Computed values

| crystal | symmetry | system | method | bulk modulus K [GPa] |
|---|---|---|---|---|
| CoFe2Ni | P-6m2, No. 187 | - | EAM (force field) | 148 |
| MnSi | P2_13, No. 198 | in the WSi lattice | MACE-MPA-0 (machine-learned potential) | 28 |
| Fe4Ni5Pt | C2/m, No. 12 | - | SevenNet-0 (machine-learned potential) | 152 |
| ZrHgS2 | R-3m | - | PET-OMAD-S (machine-learned potential) | 25 |
| Ag3GaTe4 | I-42m, No. 121 | - | DFT (PBEsol) | 51 |
| InW3 | P4/mmm, No. 123 | - | DFT (PBEsol) | 209 |
| Co2GaMn | P4/mmm, No. 123 | P4/mmm configuration 1 prior to optimization | r2SCAN meta-GGA | 160 |
| CuIr3Si4Ti2 | P-4m2, No. 115 | - | DFT (PBEsol) | 188 |
| O6PbSrTe | P312, No. 149 | in the SrSnTeO6 lattice | DFT (PBEsol) | 108 |
| Ti5TaPt6 | Cmmm | - | EAM (force field) | 147 |
| Ba2PtHgN | P4/mmm | - | HSE06 hybrid DFT | 57 |
| Cs2LuScTe4 | R-3m, No. 166 | - | DFT (PBEsol) | 31 |